Calculated properties

Q: What does r2SCAN give for CaReB4 (Pbam)?
A: The enthalpy of formation is -0.44 eV/atom.

Q: What does r2SCAN give for Ti₂V₂W₂Zn (P4/mmm)?
A: The enthalpy of formation is -0.07 eV/atom.

Q: What does r2SCAN give for Ca₃ReN₃ (P6₃/m)?
A: The enthalpy of formation is -0.93 eV/atom.

Q: What does r²SCAN+U give for LiCu3Ti2O6 (P63/mcm)?
A: The enthalpy of formation is -2.18 eV/atom.

Task: estimate the r2SCAN result for CoMn₅S₄ (Pm).
Answer: enthalpy of formation -0.72 eV/atom

Q: What does r²SCAN+rVV10 give for AgAlGeSe₄ (I4̄)?
A: The enthalpy of formation is -0.54 eV/atom.

Task: estimate the r2SCAN result for WO₂F (P3₁21).
Answer: enthalpy of formation -2.47 eV/atom

Task: estimate the HSE06 result for LaZnPO (P4/nmm).
Answer: enthalpy of formation -2.01 eV/atom

Task: estimate the r2SCAN result for Zr₂Nb₃In (P4/mmm).
Answer: enthalpy of formation -0.12 eV/atom

Q: What does r²SCAN+rVV10 give for IrAsTe (P2₁3)?
A: The enthalpy of formation is -0.52 eV/atom.

Q: What does r²SCAN+rVV10 give for HgZnBr₄ (R3̄m)?
A: The enthalpy of formation is -0.73 eV/atom.

Task: estimate the r2SCAN result for Ba4CaSnNb2O12 (R-3m).
Answer: enthalpy of formation -3.06 eV/atom

Task: estimate the r²SCAN+U result for LiLuMo₃O₈ (P6₃mc).
Answer: enthalpy of formation -2.35 eV/atom

Q: What does r2SCAN give for Sc₂MgTiB₄N₂ (R3̄m)?
A: The enthalpy of formation is -1.19 eV/atom.

Task: estimate the r²SCAN+U result for Pt₂VO₆ (C2/m).
Answer: enthalpy of formation -1.28 eV/atom

Task: estimate the r2SCAN result for FeCo₉ (P4/m).
Answer: enthalpy of formation -0.01 eV/atom